Crystal & Symmetry & Case & Method & Remark & Result \\
\hline
step H2* + F* → HF* + H* on the (0001) facet of Ru & - & - & harmonic transition-state theory on rev-vdW-DF2 & this method missed its lab check on barriers & common logarithm of the rate constant of the forward reaction in s⁻¹ per site, at 200 °C and unit coverages 8.1; common logarithm of the rate constant of the forward reaction in s⁻¹ per site, at 300 °C and unit coverages 8.8; common logarithm of the rate constant of the forward reaction in s⁻¹ per site, at 400 °C and unit coverages 9.3; log10 of the reverse rate coefficient in s⁻¹ per surface site at 300 °C, for unit coverages of the reacting species 9.4 \\
OH adsorbed on Si0.5Ge0.5(100), with OH on each dimer's Si and H on its Ge, on alternate sides of the row & - & undissociated, 0.82 molecules/nm² & r2SCAN+rVV10 & one random arrangement of the alloy; a bond of the surface opens & adsorbate charge state from Bader charge analysis (net charge, electron gain negative) -0.84 e; change in vacuum level on adsorption 0.17 eV; unsigned net spin moment of the adsorbate by Hirshfeld population analysis 0.00 μB \\
otherwise clean GaN(10-10) & - & reaction NH2* → NH* + H* (decomposition of an adsorbed fragment; the group's H moves to a surface N atom that is three or more bonds from its site, and its N atom bonds to a surface Ga atom that is two bonds from its site) at two bonded surface atoms (Ga-NH2 and N-H), 1.32 nm² cell & rev-vdW-DF2//r2SCAN+rVV10 & not checked against measurements & ΔE_rxn 0.24 eV \\
H-transfer step from adsorbed MoO(C2H5)Cl2 to the Mo(110) surface, MoO(C2H5)Cl2* → MoO(C2H4)Cl2* + H* & - & - & optB88-vdW//rev-vdW-DF2 & this method puts whole depositions too far uphill & reaction energy for separately adsorbed reactants and products -0.61 eV \\
AlN & - & O at the N position, charge 0, spin 1/2, about Cs symmetry, nucleus: Al with 3 N at 1.88 to 1.94 Å and 1 O at 2.03 Å, with the most spin, mean of 2 alike & DFT-HSE06 & this charge is never the stable one; the isotropic part lacks core polarization & ²⁷Al isotropic hyperfine coupling constant 200 MHz; axial hyperfine coupling constant b of ²⁷Al with A∥ = a + 2b 16.7 MHz \\
Ti5Si4 & P4_12_12 & - & optB88-vdW//rev-vdW-DF2 & - & ΔHf(298 K), harmonic approximation -0.730 eV atom⁻¹ \\
Ge–N bond cleavage in Ge(OH)3-NHGe(OH)3 (a cluster model of an oxidized germanium nitride surface) by OH⁻ in aqueous solution & - & 3 added explicit waters, c(etchant) = 1 mol/L, along the associative path & PBE0-D3(BJ)/SMD//B3LYP-D4 & this method missed its lab check & relative Gibbs energy of the pre-reactive complex (25 °C, separated reactants as zero) -17.6 kJ/mol; G_rel of the Ge–O bond-forming, H-transfer transition state TS1 (25 °C, zero at separated reactants) 5.8 kJ/mol; relative free energy ΔG of the adduct IM1 at 25 °C (separated reactants taken as zero) -12.7 kJ/mol; ΔG(separated reactants → TS2) at 25 °C (H transfer) 6.7 kJ/mol; free energy of intermediate 2 (an adduct) with respect to the isolated reactants at 25 °C -15.8 kJ/mol; relative Gibbs energy of the third transition state (hydrogen transfer, 25 °C, separated reactants = 0) -6.6 kJ/mol \\
4H-SiC & - & defect pair of O at the C position and As at the Si position, 4H polytype, charge +1, on the C site with 4 Si at 1.88 to 1.90 Å and the Si site with 4 C at 1.88 to 1.89 Å, atom: As with 3 C at 1.95 to 1.97 Å, part of the defect & DFT-r2SCAN & - & ground-state partial charge on arsenic from Bader analysis 0.78 e \\
dissociation of adsorbed AlH2(CH3) into AlH(CH3)* and H* on Al-terminated Al3Ti(110) & - & - & RPBE//rev-vdW-DF2 & - & forward activation barrier from the adsorbed reactant 0.40 eV; saddle-point energy with respect to the gaseous reactant -1.09 eV \\
amorphous oxide of In and Zn in the atomic ratio 1:3 & - & Zn atom (bonded to 4 O; 3.46 Å from the defect) at an O vacancy holding one H (charge +1; as H on metal; the missing O was bonded to 1 In and 3 Zn; nearest metals Zn at 2.0 Å, Zn at 2.0 Å, In at 2.4 Å, Zn at 2.4 Å and Zn at 3.2 Å) & HSE06 on r2SCAN geometries & such values missed their lab check; a learned potential made the glass & C_Q(⁶⁷Zn) 41.6 MHz \\
rutile SnO2 & P42/mnm & C on Sn's site, neutral, C relaxed off the site, like an interstitial beside a vacancy, 1e20 defects/cm³, averaged over directions & PBEsol (partly with r2SCAN force constants) + T-matrix and Boltzmann transport & the same calculation in r2SCAN missed its lab check & lattice thermal conductivity κL at 200 K 27.0 W/mK; lattice thermal conductivity κL at 400 K 16.2 W/mK; lattice thermal conductivity κL at 600 K 11.7 W/mK \\
clean Cu(111) & - & inhibitor layer of pyridine (bound by pyridine → C5H4N* + ½ H2), simulation cell cross-section 1.48 nm² & rev-vdW-DF2//r2SCAN+rVV10 & r2SCAN+rVV10 missed its lab check on layers' densities and losses; the full layer is unfavourable at 200 °C and 100 Pa & saturation uptake per unit area, until sites run out or further molecules gain over 0.5 eV less than the first 4.7 molecules per nm² \\
amorphous oxide with a metal composition of In:Ga:Zn = 2:2:1 & - & O atom (bonded to 3 In and 1 Zn; 3.91 Å from the defect) at interstitial H (charge +1; as a hydroxyl; nearest metals Ga at 2.5 Å, Ga at 2.5 Å, In at 2.6 Å, Ga at 2.7 Å and In at 3.1 Å) & HSE06 on r2SCAN geometries & such values missed their lab check; a learned potential made the glass & ¹⁷O C_Q -2.86 MHz \\
amorphous Al2O3 surface bearing 7.2 OH groups per nm² & - & reaction [C4H10O3P]* + Mo(cht)(CO)3 → [C4H10O3P]Mo(cht)(CO)2* + CO (Mo(cht)(CO)3 = tricarbonyl(cycloheptatriene)molybdenum) at a full inhibitor layer of butylphosphonic acid (bound by BuPO3H2 + OH* → PC4H10O3* + H2O; 5.4 per nm²), less one molecule per cell,, cell footprint 1.11 nm², gas pressure set to 10 Pa & transition-state theory on rev-vdW-DF2//r2SCAN+rVV10 & not checked against measurements; an unconfirmed saddle; one patch of a glass that a learned potential made; the reference layer relaxed to a lower form; the slab has a lower form; with estimated vibrations & kB T² d ln k/dT for the reaction from the adsorbed state at 250 °C 2.27 eV; log10 of the forward rate constant from the adsorbed state (s⁻¹) at 250 °C -10.0; log10(k_rev/s⁻¹) at 250 °C 11.7; log10 γ (γ = reaction probability per collision) at 250 °C -22.7 \\
Si on Ru's site in a stack of amorphous HfO2 between Ru(0001) electrodes & - & outermost electrode layer at interface 1, site coordinated by 1 Hf + 9 Ru, 10.5×10¹³ cm⁻² & DFT-PBEsol & one site in one model; not checked against measurements & E^f (electrode Fermi level, μ_Si from Si, μ_Ru from hcp Ru) -1.57 eV \\
Ga2O3 bulk phase & C2/m & etch reaction 1/2 Ga2O3(s) + 3 HCl(g) + PMe3(g) → GaCl3(PMe3)(g) + 1.5 H2O(g) & ωB97M-V//r2SCAN+rVV10 & only r2SCAN+rVV10 has a lab check's verdict & overall reaction energy, normalised to the number of atoms removed -1.51 eV \\